single W adatom on Pt-substituted Ru(0001) (Pt in 1/4 of the top layer) | r²SCAN+rVV10 (remark: the added element's arrangement is assumed) | d(ad–Ru), shortest, most stable site 2.33 angstrom | height above the topmost atom of the clean surface at the most stable adsorption site 1.56 angstrom | Bader charge at the preferred adsorption site 0.57 e | unsigned Hirshfeld spin moment of the adatom in its ground-state adsorption site 0.00 μB